First-principles data

Sc₂BiSe in R3m was studied in r²SCAN, where its mean Bader charge (Sc) equals 1.53 e, its mean Bader charge (Bi) equals -1.47 e and its mean Bader charge (Se) equals -1.60 e. CoNi₂Rh in I4̄m2 was studied in r²SCAN, where its field gradient Vzz (Co) equals 2.39 ×10²¹ V/m², its field gradient's asymmetry (Co) equals 0.00, its quadrupole coupling size (Co) equals 24.3 MHz, its highest NQR line (Co) equals 5.20 MHz, its field gradient Vzz (Rh) equals 0.60 ×10²¹ V/m² and its field gradient's asymmetry (Rh) equals 0.00. Within r²SCAN, Sr₂Pt₄Ga₃Al in P4̄m2 is found to have a volume of 20 Å³/atom. Within r2SCAN+rVV10, CsTlCdBr₄ in P2₁/m is found to have a nearest neighbours (Cd–Br) of 2.56 Å, a nearest neighbours (Tl–Br) of 3.26 Å and a nearest neighbours (Cs–Br) of 3.51 Å. K2CrF6 in P63mc was studied in r2SCAN+U, where its electron density of states mass equals 9.6 m_e, its effective density of conduction states at 300 K equals 7.5e+20 per cm³, its distance to the next conduction band of its spin equals 0.00 eV, its distance to the conduction bottom of the other spin equals 1.47 eV, its hole mass equals 21 m_e and its hole density of states mass equals 16 m_e. Within r2SCAN+U, Na₃Co₃MnO₈ in R3̄m is found to have an electron effective mass of 1.60 m_e. Within r²SCAN, CaMg₁₁Pd in C2/m (remark: metallic, and in good metals electrons carry most of the heat) is found to have a bulk over shear modulus of 2.07, a longitudinal sound speed of 5.47 km/s, a transverse sound speed of 2.96 km/s, a mean sound speed of 3.31 km/s, a Debye temperature of 347 K and a minimum lattice thermal conductivity of 0.79 W/(m K). Ta₂Ni₃Si Laves phase was studied in r²SCAN, where its formation energy equals -0.5 eV/atom. Within r2SCAN+rVV10, C₁₉H₁₀O₃ in P1̄ is found to have a distance to the next valence band of 0.28 eV. Within r²SCAN, Ag₃Ga in P6̄m2 is found to have a nearest neighbours (Ag–Ga) of 2.79 Å and a nearest neighbours (Ag–Ag) of 2.91 Å. Ti2SbN in P63/mmc was studied in r²SCAN, where its states at Fermi level with spin-orbit coupling equals 0.47 per eV per atom. MoFeRuZn in F4̄3m was studied in r²SCAN, where its colour CIELAB (L*) equals 81, its colour CIELAB (a*) equals -2, its colour CIELAB (b*) equals -2 and its colour CIELAB (C*) equals 2.